[r2SCAN+rVV10] ordered MgSnAs₁.₅P₀.₅ [C2]: density ρ = 4.21 g/cm³, energy above the convex hull of competing phases = 2 meV/atom, cohesive energy per atom = 3.31 eV per atom
[r²SCAN] Na₂Zn₂Si₂O₇(110) slab [C222₁]: surface energy σ = 0.84 J/m²